1. SnO2 in I4/m: hybrid DFT (HSE06) E_form -1.6 eV/atom; vs experimental value: SnO2 (tetragonal, P42/mnm): formation enthalpy -580.7 kJ/mol (298 K)
2. RbLiCl2 in P4/nmm, +1.6% uniaxial strain along [001]: DD-r²SCANH+SOC theoretical minimum vertical band gap 8.656 eV